| formula | case | theory | remark | result |
|---|---|---|---|---|
| amorphous form of Ga$_2$O$_3$ | O atom (neighbours Ga at 1.86 Å (which has 5 O), Ga at 1.90 Å (5 O), Ga at 1.92 Å (5 O)), defect-free, quenched sample 1, 1 eV broadening, energy scale calibrated to ZnO's measured peak | LAK with a full core hole on r²SCAN geometries | such values missed their lab check; a learned potential made the glass | onset of the O K-edge absorption (where the cross-section reaches 0.25 Mb) 532.82 eV; centroid of the O K-edge absorption (over 528 to 548 eV) 539.12 eV; peak energy of the O K-edge absorption (1st of 2 peaks) 534.9 eV; peak energy of the O K-edge absorption (2nd of 2 peaks) 539.7 eV |
| amorphous InGaZnO4 of low density (4.75 g/cm³) | O atom (neighbours Zn at 1.92 Å (which has 4 O), In at 2.09 Å (4 O), In at 2.45 Å (6 O), In at 2.48 Å (5 O); 2.73 Å from the defect) at an O vacancy (charge +2; the missing O was bonded to 2 In and 1 Zn; nearest metals In at 2.2 Å, Zn at 2.3 Å, In at 2.4 Å, Ga at 3.2 Å and In at 3.5 Å), 1 eV broadening, energy scale calibrated to ZnO's measured peak | r²SCAN with half a core hole | such values missed their lab check; a learned potential made the glass; includes a lasting rearrangement of the glass | onset of the O K-edge absorption (where the cross-section reaches 0.25 Mb) 529.96 eV; centroid of the O K-edge absorption (over 528 to 548 eV) 538.13 eV; peak energy of the O K-edge absorption (1st of 4 peaks) 532.6 eV; peak energy of the O K-edge absorption (2nd of 4 peaks) 535.7 eV; peak energy of the O K-edge absorption (3rd of 4 peaks) 538.7 eV; peak energy of the O K-edge absorption (4th of 4 peaks) 542.2 eV |
| non-crystalline In–Ga–Zn oxide with [In]:[Ga]:[Zn] = 5:1:6 | O atom (neighbours In at 2.07 Å (which has 5 O), In at 2.07 Å (5 O), In at 2.12 Å (5 O); 2.74 Å from the defect) at an O vacancy (charge +2; the missing O was bonded to 1 In, 1 Ga and 1 Zn; nearest metals Zn at 2.4 Å, Ga at 2.7 Å, In at 2.8 Å, Zn at 3.2 Å and Zn at 3.3 Å), 1 eV broadening, energy scale calibrated to ZnO's measured peak | r²SCAN with a full core hole | such values missed their lab check; a learned potential made the glass | onset of the O K-edge absorption (where the cross-section reaches 0.25 Mb) 531.23 eV; centroid of the O K-edge absorption (over 528 to 548 eV) 538.25 eV; peak energy of the O K-edge absorption (1st of 3 peaks) 533.0 eV; peak energy of the O K-edge absorption (2nd of 3 peaks) 538.1 eV; peak energy of the O K-edge absorption (3rd of 3 peaks) 542.9 eV |
| amorphous In-Ga-Zn oxide (In:Ga:Zn = 4:1:1) | O atom (neighbours In at 2.16 Å (which has 6 O), In at 2.17 Å (6 O), In at 2.25 Å (5 O), In at 2.45 Å (6 O)), defect-free, quenched sample 3, 1 eV broadening, energy scale calibrated to ZnO's measured peak | r²SCAN with a full core hole | such values missed their lab check; a learned potential made the glass | onset of the O K-edge absorption (where the cross-section reaches 0.25 Mb) 531.28 eV; centroid of the O K-edge absorption (over 528 to 548 eV) 538.02 eV; peak energy of the O K-edge absorption (1st of 3 peaks) 533.0 eV; peak energy of the O K-edge absorption (2nd of 3 peaks) 538.3 eV; peak energy of the O K-edge absorption (3rd of 3 peaks) 544.8 eV |
| amorphous In-Ga-Zn oxide (In:Ga:Zn = 1:1:2) | O atom (neighbours Ga at 1.84 Å (which has 4 O), Zn at 2.01 Å (3 O), Zn at 2.10 Å (4 O), In at 2.21 Å (6 O); 3.74 Å from the defect) at an O vacancy (charge +2; the missing O was bonded to 3 In and 1 Zn; nearest metals In at 2.1 Å, In at 2.2 Å, Zn at 2.4 Å, In at 2.8 Å and Zn at 3.5 Å), 1 eV broadening, energy scale calibrated to ZnO's measured peak | r²SCAN with a full core hole | such values missed their lab check; a learned potential made the glass; includes a lasting rearrangement of the glass | onset of the O K-edge absorption (where the cross-section reaches 0.25 Mb) 532.28 eV; centroid of the O K-edge absorption (over 528 to 548 eV) 538.51 eV; peak energy of the O K-edge absorption (1st of 4 peaks) 535.7 eV; peak energy of the O K-edge absorption (2nd of 4 peaks) 538.7 eV; peak energy of the O K-edge absorption (3rd of 4 peaks) 543.3 eV; peak energy of the O K-edge absorption (4th of 4 peaks) 545.8 eV |
| amorphous In-Ga-Zn oxide (In:Ga:Zn = 3:1:2) | O atom (neighbours Zn at 1.96 Å (which has 4 O), Zn at 2.05 Å (4 O), In at 2.11 Å (5 O), In at 2.31 Å (6 O)), defect-free, quenched sample 1, 1 eV broadening, energy scale calibrated to ZnO's measured peak | LAK with a full core hole on r²SCAN geometries | such values missed their lab check; a learned potential made the glass | onset of the O K-edge absorption (where the cross-section reaches 0.25 Mb) 531.53 eV; centroid of the O K-edge absorption (over 528 to 548 eV) 538.52 eV; peak energy of the O K-edge absorption (1st of 4 peaks) 534.6 eV; peak energy of the O K-edge absorption (2nd of 4 peaks) 537.8 eV; peak energy of the O K-edge absorption (3rd of 4 peaks) 540.4 eV; peak energy of the O K-edge absorption (4th of 4 peaks) 547.0 eV |
| non-crystalline In–Ga–Zn oxide with [In]:[Ga]:[Zn] = 3:1:1 | O atom (neighbours Ga at 1.99 Å (which has 5 O), In at 2.16 Å (5 O), Ga at 2.20 Å (5 O), In at 2.38 Å (6 O)), defect-free, quenched sample 2, 1 eV broadening, energy scale calibrated to ZnO's measured peak | r²SCAN with a full core hole | such values missed their lab check; a learned potential made the glass | onset of the O K-edge absorption (where the cross-section reaches 0.25 Mb) 531.27 eV; centroid of the O K-edge absorption (over 528 to 548 eV) 538.32 eV; peak energy of the O K-edge absorption (1st of 3 peaks) 533.4 eV; peak energy of the O K-edge absorption (2nd of 3 peaks) 539.2 eV; peak energy of the O K-edge absorption (3rd of 3 peaks) 546.9 eV |
| amorphous In-Ga-Zn oxide (In:Ga:Zn = 4:2:3) | mean spectrum of 8 random O atoms, defect-free, quenched sample 1, 1 eV broadening, energy scale calibrated to ZnO's measured peak | r²SCAN with a full core hole | such values missed their lab check; a learned potential made the glass | onset of the O K-edge absorption (where the cross-section reaches 0.25 Mb) 531.69 eV; centroid of the O K-edge absorption (over 528 to 548 eV) 538.56 eV; peak energy of the O K-edge absorption (1st of 2 peaks) 533.7 eV; peak energy of the O K-edge absorption (2nd of 2 peaks) 538.5 eV |
| amorphous indium zinc oxide with an atomic In:Zn ratio of 1:1 | O atom (neighbours Zn at 1.93 Å (which has 4 O), Zn at 1.97 Å (3 O), In at 2.18 Å (5 O), In at 2.34 Å (5 O); 2.77 Å from the defect) at an O vacancy (charge 0; the missing O was bonded to 2 In and 1 Zn; nearest metals Zn at 1.7 Å, In at 1.7 Å, In at 2.1 Å, In at 3.2 Å and In at 3.4 Å), 1 eV broadening, energy scale calibrated to ZnO's measured peak | r²SCAN with a full core hole | such values missed their lab check; a learned potential made the glass | onset of the O K-edge absorption (where the cross-section reaches 0.25 Mb) 531.57 eV; centroid of the O K-edge absorption (over 528 to 548 eV) 538.46 eV; peak energy of the O K-edge absorption (1st of 4 peaks) 533.3 eV; peak energy of the O K-edge absorption (2nd of 4 peaks) 535.4 eV; peak energy of the O K-edge absorption (3rd of 4 peaks) 537.7 eV; peak energy of the O K-edge absorption (4th of 4 peaks) 543.3 eV |
| non-crystalline In–Ga–Zn oxide with [In]:[Ga]:[Zn] = 1:3:2 | O atom (neighbours Ga at 1.81 Å (which has 4 O), Zn at 1.93 Å (4 O), In at 2.09 Å (5 O)), defect-free, quenched sample 4, 1 eV broadening, energy scale calibrated to ZnO's measured peak | LAK with a full core hole on r²SCAN geometries | such values missed their lab check; a learned potential made the glass | onset of the O K-edge absorption (where the cross-section reaches 0.25 Mb) 532.17 eV; centroid of the O K-edge absorption (over 528 to 548 eV) 538.83 eV; peak energy of the O K-edge absorption (1st of 3 peaks) 536.2 eV; peak energy of the O K-edge absorption (2nd of 3 peaks) 542.1 eV; peak energy of the O K-edge absorption (3rd of 3 peaks) 547.0 eV |
| non-crystalline In–Ga–Zn oxide with [In]:[Ga]:[Zn] = 1:2:1 | O atom (neighbours Ga at 2.00 Å (which has 5 O), Zn at 2.10 Å (5 O), In at 2.11 Å (5 O), In at 2.12 Å (5 O)), defect-free, quenched sample 2, 1 eV broadening, energy scale calibrated to ZnO's measured peak | r²SCAN with half a core hole | such values missed their lab check; a learned potential made the glass | onset of the O K-edge absorption (where the cross-section reaches 0.25 Mb) 531.53 eV; centroid of the O K-edge absorption (over 528 to 548 eV) 539.09 eV; peak energy of the O K-edge absorption (1st of 3 peaks) 533.0 eV; peak energy of the O K-edge absorption (2nd of 3 peaks) 537.2 eV; peak energy of the O K-edge absorption (3rd of 3 peaks) 540.1 eV |
| non-crystalline In–Ga–Zn oxide with [In]:[Ga]:[Zn] = 2:1:1 | O atom (neighbours Ga at 1.89 Å (which has 5 O), Ga at 1.94 Å (5 O), In at 2.05 Å (6 O)), defect-free, quenched sample 4, 1 eV broadening, energy scale calibrated to ZnO's measured peak | LAK with a full core hole on r²SCAN geometries | such values missed their lab check; a learned potential made the glass | onset of the O K-edge absorption (where the cross-section reaches 0.25 Mb) 532.15 eV; centroid of the O K-edge absorption (over 528 to 548 eV) 539.27 eV; peak energy of the O K-edge absorption (1st of 3 peaks) 533.8 eV; peak energy of the O K-edge absorption (2nd of 3 peaks) 540.2 eV; peak energy of the O K-edge absorption (3rd of 3 peaks) 545.3 eV |
| non-crystalline In–Ga–Zn oxide with [In]:[Ga]:[Zn] = 2:1:2 | random O atom, defect-free | r²SCAN with half a core hole | such values missed their lab check; a learned potential made the glass | onset of the O K-edge absorption (where the cross-section reaches 0.25 Mb, with 1 eV broadening, calibrated to ZnO's measured peak, mean over the 5 sites where it's bonded to 2 In and 2 Zn) 531.72 eV; onset of the O K-edge absorption (where the cross-section reaches 0.25 Mb, with 1 eV broadening, calibrated to ZnO's measured peak, mean over the 4 sites where it's bonded to 3 In and 1 Zn) 531.39 eV; onset of the O K-edge absorption (where the cross-section reaches 0.25 Mb, with 1 eV broadening, calibrated to ZnO's measured peak, mean over the 4 sites where it's bonded to 1 In, 1 Ga and 1 Zn) 531.92 eV; centroid of the O K-edge absorption (over 528 to 548 eV, with 1 eV broadening, calibrated to ZnO's measured peak, mean over 32 sites) 538.71 eV; centroid of the O K-edge absorption (over 528 to 548 eV, with 1 eV broadening, calibrated to ZnO's measured peak, lowest of 32 sites) 538.08 eV; centroid of the O K-edge absorption (over 528 to 548 eV, with 1 eV broadening, calibrated to ZnO's measured peak, highest of 32 sites) 539.42 eV |
| amorphous indium gallium oxide with an atomic In:Ga ratio of 3:1 | O atom (neighbours In at 2.01 Å (which has 4 O), In at 2.08 Å (6 O), In at 2.11 Å (5 O)), defect-free, quenched sample 2, 1 eV broadening, energy scale calibrated to ZnO's measured peak | r²SCAN with half a core hole | such values missed their lab check; a learned potential made the glass | onset of the O K-edge absorption (where the cross-section reaches 0.25 Mb) 530.88 eV; centroid of the O K-edge absorption (over 528 to 548 eV) 538.56 eV; peak energy of the O K-edge absorption (1st of 3 peaks) 533.3 eV; peak energy of the O K-edge absorption (2nd of 3 peaks) 543.2 eV; peak energy of the O K-edge absorption (3rd of 3 peaks) 545.3 eV |
| non-crystalline In–Ga–Zn oxide with [In]:[Ga]:[Zn] = 1:3:6 | O atom (neighbours Zn at 1.92 Å (which has 4 O), Zn at 1.98 Å (4 O), In at 2.03 Å (5 O)), defect-free, quenched sample 4, rearranged to a lower form, 1 eV broadening, energy scale calibrated to ZnO's measured peak | LAK with a full core hole on r²SCAN geometries | such values missed their lab check; a learned potential made the glass | onset of the O K-edge absorption (where the cross-section reaches 0.25 Mb) 531.22 eV; centroid of the O K-edge absorption (over 528 to 548 eV) 538.42 eV; peak energy of the O K-edge absorption (1st of 4 peaks) 532.8 eV; peak energy of the O K-edge absorption (2nd of 4 peaks) 536.6 eV; peak energy of the O K-edge absorption (3rd of 4 peaks) 542.5 eV; peak energy of the O K-edge absorption (4th of 4 peaks) 546.0 eV |
| amorphous In-Ga-Zn oxide (In:Ga:Zn = 10:1:1) | mean spectrum of 8 random O atoms, defect-free, quenched sample 2, 1 eV broadening, energy scale calibrated to ZnO's measured peak | r²SCAN with a full core hole | such values missed their lab check; a learned potential made the glass | onset of the O K-edge absorption (where the cross-section reaches 0.25 Mb) 531.45 eV; centroid of the O K-edge absorption (over 528 to 548 eV) 538.20 eV; peak energy of the O K-edge absorption (1st of 2 peaks) 533.6 eV; peak energy of the O K-edge absorption (2nd of 2 peaks) 538.0 eV |
| amorphous indium zinc oxide with an atomic In:Zn ratio of 1:3 | O atom (of those within 4 Å) whose 1s level changes most at an O vacancy (charge 0) | r²SCAN with half a core hole | such values missed their lab check; a learned potential made the glass; most sites may ionize in a larger cell; some sites aren't minima in HSE06; some sites include a lasting rearrangement of the glass | onset of the O K-edge absorption (where the cross-section reaches 0.25 Mb, with 1 eV broadening, calibrated to ZnO's measured peak, mean over 16 sites) 531.27 eV; onset of the O K-edge absorption (where the cross-section reaches 0.25 Mb, with 1 eV broadening, calibrated to ZnO's measured peak, lowest of 16 sites) 530.61 eV; onset of the O K-edge absorption (where the cross-section reaches 0.25 Mb, with 1 eV broadening, calibrated to ZnO's measured peak, highest of 16 sites) 532.31 eV; scatter (1σ) of the onset of the O K-edge absorption (over 16 sites) 0.44 eV; onset of the O K-edge absorption (where the cross-section reaches 0.25 Mb, with 1 eV broadening, calibrated to ZnO's measured peak, mean over the 3 sites where it's bonded to 3 In and 1 Zn) 530.96 eV; onset of the O K-edge absorption (where the cross-section reaches 0.25 Mb, with 1 eV broadening, calibrated to ZnO's measured peak, mean over the 8 sites where it's bonded to 1 In and 3 Zn) 531.17 eV |
| non-crystalline In–Ga–Zn oxide with [In]:[Ga]:[Zn] = 1:1:4 | O atom (neighbours Ga at 1.89 Å (which has 4 O), Zn at 1.91 Å (4 O), In at 2.13 Å (5 O); 2.3 Å from the defect) at an O vacancy (charge +2; the missing O was bonded to 1 In, 1 Ga and 1 Zn; nearest metals In at 2.3 Å, Zn at 2.5 Å, Ga at 2.7 Å, In at 3.4 Å and In at 3.5 Å), 1 eV broadening, energy scale calibrated to ZnO's measured peak | r²SCAN with half a core hole | such values missed their lab check; a learned potential made the glass | onset of the O K-edge absorption (where the cross-section reaches 0.25 Mb) 531.37 eV; centroid of the O K-edge absorption (over 528 to 548 eV) 538.87 eV; peak energy of the O K-edge absorption (1st of 5 peaks) 534.6 eV; peak energy of the O K-edge absorption (2nd of 5 peaks) 536.6 eV; peak energy of the O K-edge absorption (3rd of 5 peaks) 538.8 eV; peak energy of the O K-edge absorption (4th of 5 peaks) 544.2 eV |
| amorphous indium gallium oxide with an atomic In:Ga ratio of 1:1 | O atom (neighbours Ga at 1.82 Å (which has 4 O), In at 2.04 Å (4 O), In at 2.16 Å (5 O)), defect-free, quenched sample 2, rearranged to a lower form, 1 eV broadening, energy scale calibrated to ZnO's measured peak | r²SCAN with a full core hole | such values missed their lab check; a learned potential made the glass | onset of the O K-edge absorption (where the cross-section reaches 0.25 Mb) 532.19 eV; centroid of the O K-edge absorption (over 528 to 548 eV) 538.34 eV; peak energy of the O K-edge absorption (1st of 3 peaks) 534.7 eV; peak energy of the O K-edge absorption (2nd of 3 peaks) 537.5 eV; peak energy of the O K-edge absorption (3rd of 3 peaks) 543.0 eV |
| amorphous form of In$_2$O$_3$ | mean spectrum of 8 random O atoms, defect-free, quenched sample 1, 1 eV broadening, energy scale calibrated to ZnO's measured peak | r²SCAN with half a core hole | such values missed their lab check; a learned potential made the glass | onset of the O K-edge absorption (where the cross-section reaches 0.25 Mb) 531.47 eV; centroid of the O K-edge absorption (over 528 to 548 eV) 538.25 eV; peak energy of the O K-edge absorption (1st of 2 peaks) 533.5 eV; peak energy of the O K-edge absorption (2nd of 2 peaks) 538.2 eV |
| non-crystalline In–Ga–Zn oxide with [In]:[Ga]:[Zn] = 2:2:1 | O atom (neighbours Ga at 1.84 Å (which has 4 O), In at 2.17 Å (6 O), In at 2.22 Å (6 O)), defect-free, quenched sample 3, 1 eV broadening, energy scale calibrated to ZnO's measured peak | LAK with a full core hole on r²SCAN geometries | such values missed their lab check; a learned potential made the glass | onset of the O K-edge absorption (where the cross-section reaches 0.25 Mb) 531.68 eV; centroid of the O K-edge absorption (over 528 to 548 eV) 538.02 eV; peak energy of the O K-edge absorption (1st of 2 peaks) 533.5 eV; peak energy of the O K-edge absorption (2nd of 2 peaks) 536.8 eV |